Computed values

1. P-doped wurtzite GaN (2.08% anion substitution), unstrained single-domain Ga<sub>48</sub>PN<sub>47</sub> supercell: r2SCAN (remark: not checked against measurements) C11 354 GPa, C12 129 GPa, C13 92 GPa, C33 391 GPa, C44 96 GPa
2. Pca2₁ HfO<sub>2</sub> with 6.25% Ag on cation sites, compensated by vacancies on 4.69% of O sites, no applied stress, random alloy modelled by one Hf<sub>30</sub>Ag<sub>2</sub>O<sub>61</sub> SQS, single-domain, axis convention: 1 the longest axis, 3 parallel to P on the fluorite-referenced branch: LDA (remark: not checked against measurements) C11 282 GPa, C22 372 GPa, C33 387 GPa, C23 135 GPa, C13 125 GPa, C12 151 GPa
3. HfO<sub>2</sub> (polar orthorhombic, No. 29) doped with Ba and Ta on 6.25% and 12.5% of the cation sites respectively, no applied stress, random alloy modelled by one Hf<sub>26</sub>Ta<sub>4</sub>Ba<sub>2</sub>O<sub>64</sub> SQS, single-domain, axis convention: 1 the longest axis, 3 parallel to P on the fluorite-referenced branch: LDA (remark: not checked against measurements) C11 371 GPa, C22 366 GPa, C33 352 GPa, C23 131 GPa, C13 121 GPa, C12 154 GPa